Simulation summary

[MACE-MPA-0 (machine-learned potential)] C15 HfZn2, neutral V_Zn, 24-atom supercell, Zn-rich conditions: defect formation energy = 1.76 eV
[r2SCAN+D4] rhombohedral ordered In0.5Ga0.5N [#160], neutral In_i, 28-atom cell, chemical potentials of the pure elements: defect formation energy = 6.42 eV